Simulation summary

Task: estimate the r2SCAN ΔSCF result for an O atom (bonded to 3 Hf at 2.07 to 2.16 Å; 4.0 Å from the defect's centre; 4.4 Å into the monoclinic HfO2(010) from the electrode's outer plane) at C on O's site (1.4 Å outside the electrode's outer plane) in a stack of W(110)/m-HfO2(010)/W(110) MIM stack (remark: atoms' shifts narrowly missed their lab check; one small model of the interface; atoms move off their sites).
Answer: XPS binding-energy shift of O 1s from the same atom's defect-free value -0.12 eV

Task: estimate the hybrid DFT (HSE06) result for Pt on Si's site in 4H-SiC (P63mc) (4H polytype, charge +1, spin 1/2, on the hexagonal site of Si, about Cs symmetry, nucleus: C with 3 Si at 1.88 to 1.91 Å and 1 Pt at 2.01 Å, 2.01 Å from the atom with the most spin, mean of 2 alike).
Answer: ¹³C Fermi contact term a 3.86 MHz, axial component b of the carbon-13 hyperfine tensor (A∥ = a + 2b) 8.05 MHz, integrated spin magnetization in the atom's Voronoi volume 0.076 electrons, atomic s spin population ρs (PAW sphere) 0.002 electrons and PAW-sphere p spin population of the atom 0.035 electrons